Q: What does DFT-r2SCAN give for cubic Ba₂CuO₆Po (Fm3̄m)?
A: The saturation magnetization is 0.090 T and the electron spin polarisation at ε_F is -69 %.

Task: estimate the r2SCAN shifted to the HSE06 gap result for rhombohedral B₂O₆PrSc (R3̄).
Answer: refractive index for 589 nm light polarised normal to the c axis 1.83 and c-axis refractive index at 589 nm 1.77

Q: What does DFT-r2SCAN give for InGa2AlO6 (C2/c)?
A: The first-order pressure coefficient of the electronic gap is 32.8 meV/GPa, the theoretical ∂E_g/∂(ln V) is -5.87 eV, the theoretical dE_g^dir/d ln V is -5.97 eV and the bulk modulus is 179 GPa.

Q: What does DFT-r2SCAN give for trigonal Cd₂EuSn₂Yb (P3m1)?
A: The shortest Cd–Sn distance is 2.90 Å, the shortest Yb–Cd distance is 3.19 Å and the shortest Eu–Cd distance is 3.25 Å.